First-principles data

IrCo6 (space group C2/m), (100) surface, 12.4 Å film; MACE-MPA-0 (machine-learned potential); surface energy 2.3 J/m²
wurtzite ZnTe(11$\bar{2}$0) surface (space group P6$_{3}$mc), 4.3 Å thick film; LDA (remark: doubtful: it includes the strain energy of another functional's geometry); surface energy 0.4 J/m² [observed: ZnTe (F-43m): surface energy 0.56 J/m² ((110) face, fracture energy, fracture experiments)]
vacancy-ordered double perovskite Cs$_{2}$SnCl$_{6}$(111) surface (space group Fm$\bar{3}$m), 18.6 Å thick film; r²SCAN; surface energy 0.1 J/m²
HfTiO$_{4}$(001) surface (space group P2/c), 5.1 Å thick film; MACE-MPA-0 (machine-learned potential); surface energy 1.0 J/m²
BiSbSTe$_{2}$(010) surface (space group C2/m), 6.3 Å thick film; PBE; surface energy 0.3 J/m²
Mg$_{2}$ZnO$_{3}$(010) surface (space group Immm), 4.3 Å thick film; PBE; surface energy 0.8 J/m²
YGaAlN3 (space group P21), (100) surface, 5.1 Å film; SevenNet-0 (machine-learned potential); surface energy 1.4 J/m²
Co$_{2}$AlSi$_{2}$(0001) surface (space group P$\bar{3}$m1), 18.5 Å thick film; PBEsol (remark: doubtful: it includes the strain energy of another functional's geometry); surface energy 1.9 J/m²
TiIrO$_{4}$(100) surface (space group Cmmm), 12.7 Å thick film; MACE-MPA-0 (machine-learned potential); surface energy 1.0 J/m²
NiCuAl(100) surface (space group Imm2), 4.1 Å thick film; LDA (remark: doubtful: it includes the strain energy of another functional's geometry); surface energy 2.6 J/m²
Ga$_{2}$NP(11$\bar{2}$0) surface (space group P3m1), 7.1 Å thick film; PBEsol+D3 (remark: doubtful: it includes the strain energy of another functional's geometry); surface energy 0.7 J/m²
CdZnO$_{2}$(11$\bar{2}$0) surface (space group P3m1), 10.1 Å thick film; LDA (remark: doubtful: it includes the strain energy of another functional's geometry); surface energy 1.1 J/m²